Li<sub>4</sub>ReWS<sub>6</sub> [R-3], superlattice with 1/1 periodicity / PET-OMat-S (machine-learned potential) / bulk modulus 84 GPa
Zr<sub>4</sub>S<sub>4</sub>Se<sub>3</sub>Te [P3m1] / r²SCAN+D3(BJ) / density 4.806 g/cm³ / mean distance to the nearest neighbour 2.632 Å / lattice constant a 3.745 Å / lattice constant c 24.40 Å / mean distance from Zr to its 6 nearest neighbours 2.653 Å
HfZrCN [P-6m2], superlattice with 2/2 periodicity / HSE06 / density of states within about 0.4 eV of the Fermi level 0.222 states/eV per atom
ordered AgBr<sub>0.5</sub>I<sub>0.5</sub>, atomically thin sheet / rev-vdW-DF2 / calculated smallest direct gap 1.570 eV